Simulation summary

We ran binary-encounter-Bethe (BEB) theory on Hartree-Fock orbitals with an ωB97M-V threshold on gaseous CuF2 (name: copper difluoride) (remark: not checked against measurements; Hartree-Fock's electronic state may differ from DFT's) and found that its total electron-impact ionization cross section at 15 eV is 0.115 Å², its total electron-impact ionization cross section at 20 eV is 0.747 Å², its total electron-impact ionization cross section at 30 eV is 2.15 Å², its total electron-impact ionization cross section at 50 eV is 3.74 Å², its total electron-impact ionization cross section at 70 eV is 4.46 Å² and its total electron-impact ionization cross section at 100 eV is 4.86 Å².
We ran harmonic transition-state theory on r2SCAN+rVV10//rev-vdW-DF2 on the reaction SiI* → I* + Si* on Si-terminated TiSi(210) (axes b < c < a) (remark: the same calculation in rev-vdW-DF2 missed its lab check on barriers) and found that its lg(k_fwd/s⁻¹) at 200 °C is 10.7, its lg(k_fwd/s⁻¹) at 300 °C is 11.0, its lg(k_fwd/s⁻¹) at 400 °C is 11.2 and its log₁₀(k_−1/s⁻¹), reverse step, per site with θ = 1 for each reacting adsorbate, T = 300 °C is 8.5.
When a rocksalt (RS) AlN supercell with substitutional doping of 2.08 Mg per 100 cations and 2.08 O per 100 anions (σ = 0, single SQS configuration, Al47MgN47O) is calculated with DFT (LDA) (remark: the same calculation in r2SCAN+rVV10 missed its lab check), the energy relative to the wurtzite phase is 183.8 meV per formula unit.
When an O atom (bonded to C, and to Al of the surface) of intact adsorbed HCOOH on bare, unpassivated (110) NiAl (at a coverage of 1.08/nm²) is calculated with r2SCAN ΔSCF on r2SCAN+rVV10 geometries (remark: its lab check passed, but had no case like this), the O 1s XPS peak position on a Fermi-referenced binding-energy scale calibrated with one measured line is 530.61 eV.
When the reaction Si-O + HF → Si-F + H-O of one molecule with one Si-O bond in amorphous organosilicate dielectric (SiCOH) containing one -CH3 group per silicon atom (simulated as Si22C22O33H66) (site selected for a low-energy activated complex, Si–O distance 1.63 Å, first shell of 3 O and 1 C for the attacked Si and 2 Si for the leaving O, Si–O–Si = 132°) is calculated with r2SCAN+rVV10 (remark: not checked against measurements; the glass is a bond-switching model), the reactant complex energy with respect to the isolated molecule and the empty glass is -0.55 eV.
We ran LAK with a full core hole on r2SCAN geometries on an O atom (neighbours Ga at 1.87 Å (which has 4 O), In at 2.02 Å (4 O), Zn at 2.17 Å (4 O); 1.84 Å from the defect) at an O vacancy (charge +2; the missing O was bonded to 1 In, 2 Ga and 1 Zn; nearest metals Ga at 1.9 Å, Ga at 2.0 Å, Zn at 2.1 Å, In at 2.5 Å and Zn at 3.7 Å) in a-InGaZnO4 at a low density of 5.24 g/cm³ (broadening width 1 eV, energies corrected to reproduce the experimental peak in ZnO) (remark: such values missed their lab check; a learned potential made the glass; includes a lasting rearrangement of the glass) and found that its oxygen K-edge photoabsorption onset (defined by σ reaching 0.25 Mb) is 530.52 eV, its spectral centroid Ec of the oxygen K-edge absorption in the range 528 to 548 eV is 538.37 eV, its photon energy of the 1st of 3 absorption maxima at the oxygen K edge is 532.7 eV, its O K-edge XAS peak position (peak 2 of 3) is 536.2 eV and its position of the 3rd of 3 oxygen K-edge X-ray absorption peaks is 537.6 eV.
We ran r2SCAN+rVV10 on the reaction MoO2Cl2 → MoOCl2* + O* (dissociative adsorption) on unpassivated Mo(110) surface (1.12 nm² surface cell) (remark: other bonds change too) and found that its ZPE correction to Ea (initial state of the path as reference) is -0.02 eV, its zero-point energy correction to the transition-state energy relative to the separated reactants is -0.02 eV and its difference in zero-point energy between the product and the separated reactants (product minus reactants) is 0.01 eV.
When free-electron attachment to gas-phase Sn(SiH3) producing the atomic tin anion and neutral SiH3 is calculated with ωB97M-V//ωB97X-D3(BJ) (remark: not checked against measurements), the thermodynamic energy threshold E_thr at 0 K is 1.07 eV.
When a freestanding HfO2 membrane with (100) faces and 6 cation layers, derived from the antipolar orthorhombic Pbca polymorph (hkl in the 10.0 × 5.2 × 5.0 Å cell setting, 1 NH3/26 Å² adsorbed on each face) is calculated with HSE06 on r2SCAN+rVV10 geometries (remark: this method missed its lab check; sensitive to the arrangement of H; the k-mesh can miss a band edge), the ionisation potential from the bulk valence band maximum averaged over the two faces is 6.55 eV.
When free-standing 1T-SnSe2 ML with OH in place of one Se atom is calculated with DFT-HSE06 (remark: depends on the cell's size; a lower bound, as the guest's own compounds aren't counted; not checked against measurements), the neutral formation energy, Sn-rich, with O from O2 gas and H from H2 gas is -2.25 eV and the neutral formation energy, Se-rich, with O from O2 gas and H from H2 gas is -1.64 eV.
We ran r2SCAN+rVV10 on CH4 adsorbed on bare Ru(0001) (coverage 0.99 per nm², intact) and found that its deformation energy of the substrate is 0.01 eV, its distortion energy of the adsorbate, E_dist,ads is 0.01 eV, its ΔE_int of the deformed adsorbate and slab is -0.21 eV, its nonlocal correlation contribution to the adsorption energy (dispersion) is -0.15 eV, its ΔZPVE upon adsorption is 0.00 eV and its largest harmonic wavenumber of the adsorbed species is 3148 cm⁻¹.
When gaseous CF3CN⁻ (doublet, anion of: trifluoroacetonitrile) is calculated with ωB97X-D3(BJ), the Hirshfeld charge q(F) per atom is -0.13 e, the least positive Hirshfeld charge at a single C center is -0.31 e, the most positive carbon Hirshfeld atomic charge is 0.15 e, the Hirshfeld charge of the nitrogen atom is -0.44 e, the Hirshfeld spin on each F is 0.02 and the lowest spin population on an individual carbon atom from Hirshfeld analysis is 0.14.
When the point defect Ag_Ge in diamond-cubic germanium is calculated with DFT-HSE06 (remark: an unsure finite-size correction; unreliable, as a larger cell changes the relaxation energy greatly; this method missed its lab check on levels), the ⟨ħω⟩ (e⁻ capture, initial q = 0) is 23 meV.
We ran ωB97M-V//ωB97X-D3(BJ) on the gas-phase dissociation Ru(CO)3(CNMe) → Ru(CO)2(CNMe) + CO (CNMe: methyl isocyanide) (remark: not checked against measurements) and found that its bond dissociation energy D_0 is 1.65 eV.
When the gas-phase ion-pair formation e⁻ + SnCl2(SMe2) → SnCl(SMe2)⁺ + Cl⁻ + e⁻ is calculated with PBE0-D3(BJ)//ωB97X-D3(BJ) (remark: not checked against measurements), the thermodynamic energy threshold E_thr at 0 K is 6.66 eV.
We ran transition-state theory on r2SCAN+rVV10 on the reaction Hf(NEtMe)4 → Hf(NEtMe)3* + NEtMe* (Hf(NEtMe)4 = tetrakis(ethylmethylamido)hafnium) on 0.50 ML O/W(110) in the (2×1) phase (3-fold hollow sites) (cell footprint 1.13 nm², gas pressure set to 10 Pa) (remark: this method missed its lab check on sticking probabilities; crowded by its periodic images; the product can fall back, so it assumes a further step that takes 1 s) and found that its log10(r_net / s⁻¹) per site at 150 °C, competing reactions neglected is 4.1, its log10(r_net / s⁻¹) per site at 250 °C, competing reactions neglected is 4.1, its log10(r_net / s⁻¹) per site at 350 °C, competing reactions neglected is 4.0 and its log10(r_net / s⁻¹) per site at 450 °C, competing reactions neglected is 3.5.
We ran harmonic transition-state theory on rev-vdW-DF2 on I atom transfer from adsorbed CH3I to the Si-terminated TaSi2(10-12) surface, leaving CH3* (remark: this method missed its lab check on barriers) and found that its lg(k_fwd/s⁻¹) at 200 °C is 6.9, its lg(k_fwd/s⁻¹) at 300 °C is 7.9, its lg(k_fwd/s⁻¹) at 400 °C is 8.7 and its log10 of the fraction of gas-phase collisions with the surface that lead to reaction at 300 °C is -2.4.
We ran r2SCAN+rVV10 on the reaction O-H* + O-SiCl3* → (O)2SiCl2* + HCl (later ligand exchange; following O-H* + SiCl4 → O-SiCl3* + HCl; the grafted Si is bonded to one O of the surface) on hydroxyl-covered α-Al2O3(0001) surface bearing 15.3 bridging OH groups nm⁻² (1.37 nm² surface cell) and found that its E_ZPE(TS) − E_ZPE(initial state) is -0.12 eV and its ZPE(separated products) − ZPE(initial state) is -0.14 eV.
When TaGe2 [P6222] (r2SCAN structure) is calculated with DFT-PBEsol, the resistivity–mean free path product for transport along a, constant-λ approximation is 16.2 ×10⁻¹⁶ Ω m², the ρλ along the c axis at constant λ is 19.8 ×10⁻¹⁶ Ω m² and the ρλ product (constant mean free path, from the direction-averaged conductivity) is 17.2 ×10⁻¹⁶ Ω m².
When AlN, layered hexagonal, buckling suppressed by constraint, Lu dopant on 16.7% of cation sites (wz (0001) in-plane lattice, ε∥ = +2%, 1 SQS, Al40Lu8N48) is calculated with DFT-PBEsol (remark: not checked against measurements), the energy relative to the wz film is 212.2 meV per formula unit.
When O vacancy with 2 added H atoms near the amorphous Al2O3/amorphous InGaZn4O7 interface (a-Al2O3 side of interface 2, d = 0.4 Å) is calculated with TASK (remark: one site in one model; includes a wider rearrangement of the stack; the same calculation in HSE06 missed its lab check), the trap energy ET − EV for the +2/0 transition, with respect to the a-InGaZn4O7 valence band is 2.25 eV.
We ran CCSD(T)//ωB97X-D3(BJ) on gaseous SiMe2(nBu) (name: butyldimethylsilicon) and found that its EA_ad is 1.01 eV.
We ran harmonic transition-state theory on rev-vdW-DF2 on the reaction CHCHC* → CHC* + CH* on Si-terminated tetragonal WSi2(112) (remark: this method missed its lab check on barriers; the surface itself rearranges; a much lower path may exist) and found that its log₁₀(k_−1/s⁻¹), reverse step, per site with θ = 1 for each reacting adsorbate, T = 300 °C is -5.6.
We ran a collision-limit estimate on PBE0-D3(BJ) on the gas-phase reaction Ti(NMe2)2(OH)2 → Ti(NMe2)(OH)2 + NMe2 (remark: not checked against measurements) and found that its log10(k∞,max/s⁻¹) at 200 °C is -12.2, its log10(k∞,max/s⁻¹) at 300 °C is -6.7 and its log10(k∞,max/s⁻¹) at 400 °C is -2.8.